[PBEsol] AgCu2PS4 [Pmn21], -1.6% biaxial strain in the (001) plane (remark: without LO-TO splitting): highest zone-center phonon frequency = 505 cm-1